Q: What does r2SCAN+rVV10 give for the band of the O-H stretch of hydrogen-bonded OH bonded to two Hf (the 2nd highest in wavenumber of 3 such; one mode per cell) at the reacting site before the step O-H* + (O)2HfCl2* → (O)3HfCl* + HCl (earlier: HfCl4 binds at O-H and loses Cl as HCl, then the grafted group loses Cl as HCl to another O-H; one surface proton had also moved) on hydroxylated monoclinic HfO2(001) slab carrying 7.6 bridging OH groups per square nanometer (supercell cross-section 1.1 nm²) (remark: such values missed their lab check in r2SCAN+rVV10; rough for a hydrogen-bonded group)?
A: The anharmonic wavenumber (Morse estimate) is 3065 cm-1.

Task: estimate the DD-PBE0 on HSE06 geometries result for a defect pair of Zr-site La and Zr-site Ga (La_Zr–Ga_Zr) in monoclinic zirconium dioxide in P2_1/c (spin-1/2 center with charge -1 and roughly C1 symmetry) (remark: this charge is never the stable one).
Answer: net spin on all the Ga atoms 0.00 electrons, net spin on all the La atoms 0.01 electrons, net spin on all the O atoms 1.02 electrons and net spin on all the Zr atoms -0.03 electrons

Q: What does harmonic transition-state theory on optB88-vdW//rev-vdW-DF2 give for Si3H8* → SiH3SiH2SiH2* + H* on Ni/Si-terminated NiSi(111) with 1.9 Cp/nm² preadsorbed (cell cross-section 1.54 nm^2) (remark: the same calculation in rev-vdW-DF2 missed its lab check on clean surfaces' barriers; getting through the layer probably has a higher barrier)?
A: The log10 of the forward rate constant in s⁻¹ (200 °C) is 9.1, the log10 of the forward rate constant in s⁻¹ (300 °C) is 9.5, the log10 of the forward rate constant in s⁻¹ (400 °C) is 9.8, the log10 of the backward rate constant in s⁻¹ (300 °C, per site at unit coverages) is -0.9 and the log10 of the reaction probability per collision from the gas (300 °C, if the layer doesn't block it) is -0.7.

Q: What does rev-vdW-DF2//r2SCAN+rVV10 give for the removal of one surface atom as CO2(g) on 4H-SiC(000-1), with one H on each top C atom, after adsorbing 6.1 O per nm² (0.98 nm² cell) (remark: not checked against measurements; a rebuilt layer, which a real surface needn't reach; an upper bound; on the hexagonally stacked one of this polytype's two terraces; this coverage is unstable against its neighbours, or a lower structure was missed)?
A: The removal energy (at the easiest site found, with any ligands taken from the surface) is -0.29 eV.

Task: estimate the r2SCAN+rVV10 result for the reaction CH3* → CH2* + H* (decomposition of an adsorbed fragment; the group's H moves to a surface Si atom that is bonded to its site, and its C atom bonds to a surface Si atom that is bonded to its site) at neighbouring atoms of two dimers in one row (Si-CH3 and Si-H) on otherwise clean 2×1-reconstructed Si(001) surface (slab area 2.36 nm² per cell).
Answer: zero-point correction to the activation barrier -0.13 eV

Q: What does PBEsol on r2SCAN geometries give for interstitial O (1.5 Å outside the electrode's outer plane; nearest its centre are O at 0.0 Å, Hf at 2.1 Å and Mo at 2.2 Å) in a stack of monoclinic HfO2(010) between Mo(110) electrodes (remark: atoms' shifts narrowly missed their lab check; one small model of the interface)?
A: The initial-state O 1s binding-energy shift caused by the defect (one atom 2.8 Å from the defect's centre) is 0.00 eV, the initial-state O 1s binding-energy shift caused by the defect (one atom 2.9 Å from the defect's centre) is 0.00 eV, the initial-state Mo 3d binding-energy shift caused by the defect (one atom 3.5 Å from the defect's centre) is -0.05 eV, the initial-state O 1s binding-energy shift caused by the defect (mean over 2 atoms 3.5 Å from the defect's centre) is 0.02 eV, the initial-state O 1s binding-energy shift caused by the defect (one atom 3.6 Å from the defect's centre) is -0.05 eV and the initial-state Mo 3d binding-energy shift caused by the defect (one atom 3.7 Å from the defect's centre) is 0.05 eV.

Q: What does DFT (PBEsol) give for the band of the N-N stretch of NH2 bonded to N (one mode per cell) at the reacting site after the step N-MoF5* + N2H4 → N-MoF4(NHNH2)* + HF (earlier: MoF6 binds at N-H and loses F as HF; one surface proton had also moved) on β-Si3N4(0001) with surface densities of 6.0 nm⁻² for NH2 and 6.0 nm⁻² for NH (supercell cross-section 1.5 nm²) (remark: such values missed their lab check in r2SCAN+rVV10; the product may have lower forms)?
A: The harmonic wavenumber is 1215 cm-1.

Task: estimate the RPBE on r2SCAN geometries result for La impurity in hexagonal palladium silicide in P-62m (chemical-potential range limited by precipitation of the pure elements or by vacancies forming spontaneously, without other compounds as competing phases) (remark: the same calculation in r2SCAN missed its lab check; this route is in doubt).
Answer: equilibrium activation energy of diffusion by Pd vacancies, from its most stable site (Pd-rich) 3.69 eV and equilibrium activation energy of diffusion by Pd vacancies, from its most stable site (Si-rich) 1.18 eV

Task: estimate the r2SCAN+rVV10 result for a Ga atom (bonded to 3 C, and to O of the surface) of intact adsorbed Ga(iPr)3 on α-cristobalite SiO2(101) with 4.9 single silanols per nm² (coverage 0.61 per nm²).
Answer: shortest bond length Ga-C 1.99 Å, longest bond length Ga-C 2.01 Å, bond length Ga-O (to the surface) 2.19 Å and height above the adsorbate-free surface's top heavy atom 2.0 Å

Q: What does ωB97M-V//ωB97X-D3(BJ) give for the gas-phase dissociative electron attachment e⁻ + PtCl2(PMe3) → PtCl(PMe3) + Cl⁻ (remark: not checked against measurements; includes a large, rough spin-orbit shift)?
A: The thermochemical threshold energy at 0 K is -0.24 eV.

Task: estimate the LAK on r2SCAN geometries result for an O atom (bonded to 4 Zn; 3.73 Å from the defect) at interstitial H (charge +1; as a hydroxyl; nearest metals Zn at 2.3 Å, Zn at 2.5 Å, In at 2.8 Å, In at 2.8 Å and In at 3.0 Å) in a-InZnO (In:Zn = 1:3) (remark: such values missed their lab check; a learned potential made the glass; includes a lasting rearrangement of the glass).
Answer: quadrupole coupling C_Q of ¹⁷O 1.58 MHz

Q: What does DFT (r2SCAN) give for an O atom (bonded to 1 In and 2 Ga at 1.86 to 2.11 Å) in amorphous oxide with a metal composition of In:Ga:Zn = 1:4:1 (non-defective cell, melt-quench realization 6) (remark: such values missed their lab check; a learned potential made the glass)?
A: The quadrupole coupling C_Q of ¹⁷O is 5.78 MHz and the field-gradient asymmetry η is 0.13.

Q: What does hybrid DFT (HSE06) give for a defect pair of N-site O and Al-site Ge (O_N–Ge_Al) in w-aluminum nitride (charge -1, spin 1/2, about C1 symmetry, nucleus: N with 3 Al at 1.82 to 1.84 Å, 2.33 Å from the atom with the most spin) (remark: this charge is never the stable one)?
A: The isotropic ¹⁴N hyperfine coupling a is 60.5 MHz, the axial ¹⁴N hyperfine coupling b (A∥ = a + 2b) is 5.67 MHz, the quadrupole coupling eQVzz/h of ¹⁴N is 0.69 MHz, the field-gradient asymmetry η is 0.60, the net spin on the atom (in its Voronoi cell) is 0.131 electrons and the net s spin on the atom (in its PAW sphere) is 0.020 electrons.

Task: estimate the optB88-vdW//rev-vdW-DF2 result for F loss from MoF5* to give MoF4* and F* on the Si-terminated (112) facet of tetragonal-phase MoSi2 already carrying 6.5 Cl adatoms per nm² (cell cross-section 1.24 nm^2) (remark: the same calculation in rev-vdW-DF2 missed its lab check on clean surfaces' barriers; the surface itself rearranges; the layer rearranges into a higher form than its reference, and a lower one may exist; may include a further rebuilding of the surface).
Answer: activation barrier from the adsorbed reactant 0.52 eV and energy of the transition state relative to the gas-phase reactant -0.84 eV

Task: estimate the RPBE ΔSCF on r2SCAN+rVV10 geometries result for a C atom (in C3H9Si; bonded to 3 H and Si; one of 3 alike) of the adsorbed product of the step SiHMe3 → SiMe3* + H* on bare Co(0001) (coverage 1.19 per nm²) (remark: its lab check passed, but had no case like this; the product may have lower forms).
Answer: core-level C 1s binding energy (from the Fermi level, calibrated to one measured line) 283.46 eV

Task: estimate the PBE0-D3(BJ)/SMD//B3LYP-D4 result for the Sn(CH3)(OH)2-OSn(OH)2CH3 cluster (model of a Sn-oxo resist) undergoing Sn-O bond cleavage by HF2⁻ in aqueous solution (microsolvated by 3 extra waters, 1 mol/L etchant, metal binds the entering ligand first) (remark: this method missed its lab check; in ωB97M-V/SMD it lies below a neighboring minimum, so is no barrier from that side; includes the metal's uptake of water; the metal may hold too few waters; forms with a further bridge, which can be much lower, were left out).
Answer: Gibbs energy of the first transition state relative to the separated reactants (Sn-F forms and H transfer, 25 °C) 14.0 kJ/mol

Task: estimate the PBE0-D3(BJ)/SMD//B3LYP-D4 result for the ZrF3-NH2 + H2O reaction (aq, Zr–N cleavage, cluster model of oxidized Zr nitride surface) (3 extra explicit H2O, pure water, hydrolysis reaction) (remark: this method missed its lab check; the metal has fewer neighbors than in many solids, so may react far more easily than its film; the metal may hold too few waters; ωB97M-V's barriers on metals are below measured ones).
Answer: Gibbs energy barrier at 25 °C (largest rise from the reactants or any minimum reached first) 53.2 kJ/mol and log10 of the Eyring rate per bond in s⁻¹ (25 °C, in pure water) 3.5

Q: What does PBEsol on rescaled r2SCAN geometries give for the bound C–vacancy pair, with the vacancy on the B site, in hexagonal hafnium diboride in P6/mmm (3 B around C, vacancy creation plus C insertion, diamond and elemental B reservoirs) (remark: not checked against measurements)?
A: The solution energy (without zero-point energy) is 1.92 eV.

Task: estimate the hybrid DFT (HSE06) result for a Si dangling bond (backed by two Si and one Ge, a model of the Pb1 centre) with added S near the interface of Si0.75Ge0.25(001)/SiO2 interface with Si0.75Ge0.25 pseudomorphically strained to Si (distance from interface 1 into the Si0.75Ge0.25: 1.0 Å) (remark: one site in one model; shallow levels aren't counted; a lower structure may be missing; the passivant also bonds to other atoms; its rebonding leaves an atom further out short of a bond; its depth differs with its charge).
Answer: stable charge with the Fermi level at the VBM of Si0.75Ge0.25 1 e and stable charge with the Fermi level at the CBM of Si0.75Ge0.25 -1 e

Task: estimate the rev-vdW-DF2 result for N2O adsorbed on a Ru(0001) slab already carrying 3.1 Me-amd per nm² (1.59 nm² cell, Me-amd: N,N'-dimethylacetamidinate).
Answer: shortest bond from adsorbate N to surface Ru 2.00 Å, shortest bond from adsorbate O to surface Ru 2.10 Å, N-N bond length within the adsorbate 1.34 Å and N-O bond length within the adsorbate 1.41 Å

Q: What does r2SCAN+rVV10 on rescaled r2SCAN geometries give for the bound Cl–vacancy pair, with the vacancy on the Nb site, in hexagonal niobium nitride in P-6m2 (remark: not checked against measurements; the small cell strains the interstitial, raising its energy)?
A: The log10 of the vacancies per host atom needed to trap half of the Cl (100 °C) is -69.3, the log10 of the vacancies per host atom needed to trap half of the Cl (400 °C) is -38.6 and the log10 of the vacancies per host atom needed to trap half of the Cl (800 °C) is -24.4.

Q: What does PBEsol on r2SCAN+rVV10 geometries give for Ga-site B paired with Ga-site Sc at the (21-30) 180° domain boundary in GaN (wurtzite) (IDB*, kink density 1 per 2.5 cells, wall displacement via kink migration, defect charge state q = 0, located at (0.333, 0.667, 0) and (-0.667, -0.333, 0) in the non-polar reference (parent) cell, wall coverage one per 87 Å²) (remark: not checked against measurements)?
A: The binding energy to the wall (positive if they attract) is 0.321 eV and the size of its energy difference between the two domains is 0.000 eV.

Q: What does ωB97X-D3(BJ) give for the TS of the ligand exchange Si(OCH3)4(g) + GeH4(g) → SiH(OCH3)3(g) + GeH3OCH3(g) (along the singlet reaction coordinate)?
A: The magnitude of the imaginary frequency is 72 cm-1 and the total Hirshfeld charge on the first reactant's atoms is -0.07 e.

Q: What does DFT (PBEsol) give for the band of the antisymmetric Al-O stretch of O bonded to three Al and Hf (mixed with the motion of the slab's own bonds; one mode per cell) at the reacting site after the step O-H* + HfCl4 → O-HfCl3* + HCl on amorphous Al2O3 surface with 7.2 OH groups per nm² (supercell cross-section 1.1 nm²) (remark: not checked against measurements; one small patch, and a learned potential made the glass; other bonds also changed, which the equation doesn't show; the product may have lower forms)?
A: The infrared intensity (per cell, field normal to the surface) is 2.4 km/mol.